DFT results

[PBEsol on rescaled r²SCAN geometries] hexagonal NbSi2 (niobium disilicide) (space group P6222, hexagonal), freestanding 0.44 nm thick membrane with (0001) surface orientation, made, conduction along [10-10] at 300 K, 2 atomic planes thick (remark: not checked against measurements): conductivity ratio σ/σ_bulk assuming equal, constant relaxation times = 2.67